First-principles data

We ran HSE06 hybrid DFT on AgTi₆Sb₂ (P6̄2m) and found that its near-Fermi-level density of states (DOS, window half-width ≈ 0.2 eV) is 0.593 states/eV per atom.